DFT results

rVV10 gives monoclinic CuNi2TeS5 [Cm] (remark: doubtful: the cell and its end members may not have kept one structure) an energy of mixing from Ni2CuTe6 and Ni2CuS6 in the C2/m structure of 42.19 meV/atom.
GGA-PBEsol gives orthorhombic Cs2Te3 [Immm] (remark: without LO-TO splitting) a highest zone-center phonon frequency of 137 cm⁻¹.
BLYP predicts that a neutral As-on-P antisite in La8As3P3N [R-3m] (30-atom cell) has a density of states within about 0.4 eV of the Fermi level of 0.580 states/eV per atom.
r²SCAN gives a neutral Mg antisite on the Au site (Mg_Au) in rhombohedral ZnAuMgBa [R3m] (32-atom cell) a mean outward shift of the defect site's first shell of neighbours of 0.036 Å and a largest shift of a host atom of 0.132 Å.
HSEsol predicts that a monoclinic WHfS4(1 0 0) slab [P21] (11.3 Å film) has an ionization potential of 5.17 eV.
GGA-PBEsol gives orthorhombic SrBa3O4 [Amm2] a formation energy of -2.59 eV per atom.
mTASK predicts that monoclinic WSTe [Pm] has a mean electron effective mass of 0.55 electron masses.
PET-OMat-S (machine-learned potential) predicts that a cubic Rh6Fe2B(1 1 1) slab [Fm-3m] (4.5 Å film) has a surface energy of 1.94 J/m².